Simulation summary

HSE06 + Boltzmann transport with a constant mean free path gives Ca2MgPd2 (Immm) (r2SCAN structure, axes a < b < c) (remark: not checked against measurements) a transverse ordinary magnetoresistance Δρ/ρ_0 (three-axis mean, B × mean free path = 100 T·nm) of 1.4 %, a transverse ordinary magnetoresistance Δρ/ρ_0 (three-axis mean, B × mean free path = 1000 T·nm) of 33 %, an orbital Δρ_∥/ρ_0 averaged over three axes at Bℓ = 100 T·nm of 0.78 % and an orbital Δρ_∥/ρ_0 averaged over three axes at Bℓ = 1000 T·nm of 14 %.

r2SCAN + spin-orbit coupling + Boltzmann transport with a constant mean free path gives KHg2 (Imma) (r2SCAN structure, axes a < b < c) (remark: not checked against measurements) a transverse ordinary magnetoresistance Δρ/ρ_0 (three-axis mean, B × mean free path = 100 T·nm) of 1.5 %, a transverse ordinary magnetoresistance Δρ/ρ_0 (three-axis mean, B × mean free path = 1000 T·nm) of 43 %, an orbital Δρ_∥/ρ_0 averaged over three axes at Bℓ = 100 T·nm of 1.2 % and an orbital Δρ_∥/ρ_0 averaged over three axes at Bℓ = 1000 T·nm of 22 %.

PBEsol + Boltzmann transport with a constant mean free path gives Zr5Sb3P (P63/mcm) (r2SCAN structure) (remark: not checked against measurements) a transverse ordinary magnetoresistance Δρ/ρ_0 (three-axis mean, B × mean free path = 100 T·nm) of 4.1 %, a transverse ordinary magnetoresistance Δρ/ρ_0 (three-axis mean, B × mean free path = 1000 T·nm) of 91 %, an orbital Δρ_∥/ρ_0 averaged over three axes at Bℓ = 100 T·nm of 2.5 % and an orbital Δρ_∥/ρ_0 averaged over three axes at Bℓ = 1000 T·nm of 36 %.

r2SCAN + Boltzmann transport with a constant mean free path gives RhHfGe (#62) (r2SCAN cell and atomic positions, with c > a > b) (remark: not checked against measurements) a transverse ordinary magnetoresistance Δρ/ρ_0 (three-axis mean, B × mean free path = 100 T·nm) of 1.2 %, a transverse ordinary magnetoresistance Δρ/ρ_0 (three-axis mean, B × mean free path = 1000 T·nm) of 31 %, an orbital Δρ_∥/ρ_0 averaged over three axes at Bℓ = 100 T·nm of 0.55 % and an orbital Δρ_∥/ρ_0 averaged over three axes at Bℓ = 1000 T·nm of 15 %.

r2SCAN + spin-orbit coupling + Boltzmann transport with a constant mean free path gives ZrNiGa (P-62m) (r2SCAN structure) (remark: not checked against measurements) a transverse ordinary magnetoresistance Δρ/ρ_0 (three-axis mean, B × mean free path = 100 T·nm) of 0.57 %, a transverse ordinary magnetoresistance Δρ/ρ_0 (three-axis mean, B × mean free path = 1000 T·nm) of 34 %, an orbital Δρ_∥/ρ_0 averaged over three axes at Bℓ = 100 T·nm of 0.33 % and an orbital Δρ_∥/ρ_0 averaged over three axes at Bℓ = 1000 T·nm of 19 %.

r2SCAN + Boltzmann transport with a constant mean free path predicts that Ru3LaB2 (#191) (r²SCAN geometry) (remark: not checked against measurements) has a transverse ordinary magnetoresistance Δρ/ρ_0 (three-axis mean, B × mean free path = 100 T·nm) of 1.6 %, a transverse ordinary magnetoresistance Δρ/ρ_0 (three-axis mean, B × mean free path = 1000 T·nm) of 39 %, an orbital Δρ_∥/ρ_0 averaged over three axes at Bℓ = 100 T·nm of 0.65 % and an orbital Δρ_∥/ρ_0 averaged over three axes at Bℓ = 1000 T·nm of 12 %.

PBEsol + Boltzmann transport with a constant mean free path predicts that PbGa5Ba5 (#187) (r²SCAN geometry) (remark: not checked against measurements) has a transverse ordinary magnetoresistance Δρ/ρ_0 (three-axis mean, B × mean free path = 100 T·nm) of 1.9 %, a transverse ordinary magnetoresistance Δρ/ρ_0 (three-axis mean, B × mean free path = 1000 T·nm) of 46 %, an orbital Δρ_∥/ρ_0 averaged over three axes at Bℓ = 100 T·nm of 0.79 % and an orbital Δρ_∥/ρ_0 averaged over three axes at Bℓ = 1000 T·nm of 14 %.

LAK + Boltzmann transport with a constant mean free path gives D019 Mg0.75Cd0.25 (r²SCAN geometry) (remark: not checked against measurements) a transverse ordinary magnetoresistance Δρ/ρ_0 (three-axis mean, B × mean free path = 100 T·nm) of 5.9 %, a transverse ordinary magnetoresistance Δρ/ρ_0 (three-axis mean, B × mean free path = 1000 T·nm) of 110 %, an orbital Δρ_∥/ρ_0 averaged over three axes at Bℓ = 100 T·nm of 3.0 % and an orbital Δρ_∥/ρ_0 averaged over three axes at Bℓ = 1000 T·nm of 39 %.

HSE06 + Boltzmann transport with a constant mean free path gives Sr3Al2Si2 (Immm) (r2SCAN structure, axes a < b < c) (remark: not checked against measurements) a transverse ordinary magnetoresistance Δρ/ρ_0 (three-axis mean, B × mean free path = 100 T·nm) of 0.56 %, a transverse ordinary magnetoresistance Δρ/ρ_0 (three-axis mean, B × mean free path = 1000 T·nm) of 30 %, an orbital Δρ_∥/ρ_0 averaged over three axes at Bℓ = 100 T·nm of 0.20 % and an orbital Δρ_∥/ρ_0 averaged over three axes at Bℓ = 1000 T·nm of 8.7 %.

HSE06 + Boltzmann transport with a constant mean free path gives IrSb (P63/mmc) (r2SCAN structure) (remark: not checked against measurements; the lattice has imaginary phonons at 295 K in one or more functionals) a transverse ordinary magnetoresistance Δρ/ρ_0 (three-axis mean, B × mean free path = 100 T·nm) of 0.60 %, a transverse ordinary magnetoresistance Δρ/ρ_0 (three-axis mean, B × mean free path = 1000 T·nm) of 19 %, an orbital Δρ_∥/ρ_0 averaged over three axes at Bℓ = 100 T·nm of 0.15 % and an orbital Δρ_∥/ρ_0 averaged over three axes at Bℓ = 1000 T·nm of 4.8 %.

HSE06 + Boltzmann transport with a constant mean free path gives Ir7Mg4As6 (#229) (r²SCAN geometry) (remark: not checked against measurements) a transverse ordinary magnetoresistance Δρ/ρ_0 (three-axis mean, B × mean free path = 100 T·nm) of 2.1 %, a transverse ordinary magnetoresistance Δρ/ρ_0 (three-axis mean, B × mean free path = 1000 T·nm) of 35 %, an orbital Δρ_∥/ρ_0 averaged over three axes at Bℓ = 100 T·nm of 0.94 % and an orbital Δρ_∥/ρ_0 averaged over three axes at Bℓ = 1000 T·nm of 11 %.

PBEsol + Boltzmann transport with a constant mean free path predicts that ZnPt5As (#123) (r²SCAN geometry) (remark: not checked against measurements) has a transverse ordinary magnetoresistance Δρ/ρ_0 (three-axis mean, B × mean free path = 100 T·nm) of 1.6 %, a transverse ordinary magnetoresistance Δρ/ρ_0 (three-axis mean, B × mean free path = 1000 T·nm) of 36 %, an orbital Δρ_∥/ρ_0 averaged over three axes at Bℓ = 100 T·nm of 0.56 % and an orbital Δρ_∥/ρ_0 averaged over three axes at Bℓ = 1000 T·nm of 13 %.

HSE06 + Boltzmann transport with a constant mean free path predicts that cementite-type Pd3P (r2SCAN-relaxed structure, c < a < b) (remark: not checked against measurements) has a transverse ordinary magnetoresistance Δρ/ρ_0 (three-axis mean, B × mean free path = 100 T·nm) of 1.9 %, a transverse ordinary magnetoresistance Δρ/ρ_0 (three-axis mean, B × mean free path = 1000 T·nm) of 47 %, an orbital Δρ_∥/ρ_0 averaged over three axes at Bℓ = 100 T·nm of 0.96 % and an orbital Δρ_∥/ρ_0 averaged over three axes at Bℓ = 1000 T·nm of 19 %.

r2SCAN + spin-orbit coupling + Boltzmann transport with a constant mean free path predicts that Pt3Nb5O (#193) (r²SCAN geometry) (remark: not checked against measurements) has a transverse ordinary magnetoresistance Δρ/ρ_0 (three-axis mean, B × mean free path = 100 T·nm) of 3.7 %, a transverse ordinary magnetoresistance Δρ/ρ_0 (three-axis mean, B × mean free path = 1000 T·nm) of 90 %, an orbital Δρ_∥/ρ_0 averaged over three axes at Bℓ = 100 T·nm of 1.6 % and an orbital Δρ_∥/ρ_0 averaged over three axes at Bℓ = 1000 T·nm of 29 %.

r2SCAN + Boltzmann transport with a constant mean free path gives CaLiGe2 (#62) (r2SCAN cell and atomic positions, with c > a > b) (remark: not checked against measurements) a transverse ordinary magnetoresistance Δρ/ρ_0 (three-axis mean, B × mean free path = 100 T·nm) of 0.54 %, a transverse ordinary magnetoresistance Δρ/ρ_0 (three-axis mean, B × mean free path = 1000 T·nm) of 20 %, an orbital Δρ_∥/ρ_0 averaged over three axes at Bℓ = 100 T·nm of 0.20 % and an orbital Δρ_∥/ρ_0 averaged over three axes at Bℓ = 1000 T·nm of 5.6 %.

r2SCAN + Boltzmann transport with a constant mean free path gives SnAuLi (#194) (r²SCAN geometry) (remark: not checked against measurements) a transverse ordinary magnetoresistance Δρ/ρ_0 (three-axis mean, B × mean free path = 100 T·nm) of 2.5 %, a transverse ordinary magnetoresistance Δρ/ρ_0 (three-axis mean, B × mean free path = 1000 T·nm) of 50 %, an orbital Δρ_∥/ρ_0 averaged over three axes at Bℓ = 100 T·nm of 1.0 % and an orbital Δρ_∥/ρ_0 averaged over three axes at Bℓ = 1000 T·nm of 15 %.